Computed values

KAu5 (space group P6/mmm) was studied in DFT-r2SCAN, where its elastic constant C11 equals 111 GPa, its elastic constant C12 equals 60.7 GPa, its elastic constant C13 equals 86.0 GPa, its elastic constant C33 equals 187 GPa and its elastic constant C44 equals 33.9 GPa. Hf2IrAu (space group P4/mmm) was studied in DFT-r2SCAN (remark: elastically unstable), where its elastic constant C11 equals 162 GPa, its elastic constant C12 equals 181 GPa, its elastic constant C13 equals 176 GPa, its elastic constant C33 equals 227 GPa, its elastic constant C44 equals 57.1 GPa and its elastic constant C66 equals 56.4 GPa.